W3O8 in P-1 by r²SCAN+U → cell volume per atom 15.6 Å³ per atom
Ca2MnO4 in I41/acd by r²SCAN+U → cell volume per atom 11.5 Å³ per atom
lithium beryllium phosphate in No. 146 by r²SCAN → cell volume per atom 9.7 Å³ per atom
cobalt gallium boride Co2GaB in No. 38 by r²SCAN → cell volume per atom 10.0 Å³ per atom
nickel niobium silicide Ni2NbSi in No. 166 by r²SCAN → cell volume per atom 12.5 Å³ per atom
nickel bismuth nitride Ni3BiN in No. 129 by r²SCAN+rVV10 → cell volume per atom 14.2 Å³ per atom
Zr-Ir-Pt compound Zr2Ir3Pt3 in No. 47 by GGA-PBEsol → cell volume per atom 15.5 Å³ per atom
Co2HfSnO6 in R3 by r²SCAN+U+rVV10 → cell volume per atom 11.4 Å³ per atom
V2OS3 in C2/m by r²SCAN+rVV10 → cell volume per atom 15.9 Å³ per atom
Cu8MnTa10F60 in I4/m by r²SCAN+U → cell volume per atom 24.4 Å³ per atom
Zn3MnO4 in P3m1 by r²SCAN+U → cell volume per atom 12.2 Å³ per atom
Sr5GeAs2 in No. 82 by r²SCAN → cell volume per atom 34.5 Å³ per atom
Ca-Cu-In compound Ca2CuIn in No. 12 by r²SCAN → cell volume per atom 28.1 Å³ per atom
lanthanum zinc rhodium selenide La2ZnRhSe6 in No. 1, spin polarization neglected by r²SCAN+rVV10 → cell volume per atom 23.8 Å³ per atom
indium zirconium nitride InZrN in No. 115 by r²SCAN → cell volume per atom 17.1 Å³ per atom
Y2SeF4 in R-3m by r²SCAN+rVV10 → cell volume per atom 14.2 Å³ per atom